Computed values

[r2SCAN] Ni₂Fe (511) surface (space group Cmmm, #65): work function = 4.6 eV
[PBEsol] Rh₃NiCo₂Li₂ (space group P6̄m2, #187): volume = 12 Å³/atom